- gas-phase ligand-exchange reaction NbF<sub>5</sub> + GeH<sub>4</sub> → NbHF<sub>4</sub> + GeH<sub>3</sub>F: ωB97X-D3(BJ) Nb–F bond distance (reacting bond, first reactant) 1.87 Å, MBO(Nb–F) for the reacting bond in the first reactant 0.93, Hirshfeld stockholder charge of the first reactant's niobium atom 1.16 e, d(Ge–H) of the reacting bond in the second reactant 1.53 Å, Ge–H Mayer bond order in the second reactant (reacting bond) 0.96, q<sub>Hirshfeld</sub>(Ge) in reactant 2 0.24 e
- product-side complex on the gas-phase ligand-exchange pathway from NbH<sub>3</sub>F<sub>2</sub> + SiH<sub>4</sub> to NbH<sub>4</sub>F + SiH<sub>3</sub>F, S = 0: ωB97X-D3(BJ) Nb–F distance (bond broken in the reaction) 3.77 Å, MBO of the Nb–F bond that breaks in the reaction 0.02, Si–H distance (bond broken in the reaction) 1.81 Å, MBO of the Si–H bond that breaks in the reaction 0.37, d(Nb–H) for the bond formed by the reaction 1.80 Å, MBO(Nb–H) for the bond formed during the reaction 0.57